DFT results

[ωB97X-D3(BJ)] gas-phase oxidative addition Rh(EtCp)(CO) + HI → RhH(EtCp)I(CO): product I-H distance for the bond that was broken = 2.84 Å, MBO of the broken I–H bond in the product = 0.03, length of the newly formed Rh–I bond in the product = 2.60 Å, product Mayer bond order for the newly created Rh–I bond = 0.89, length of the newly formed Rh–H bond in the product = 1.54 Å, product Mayer bond order for the newly created Rh–H bond = 0.85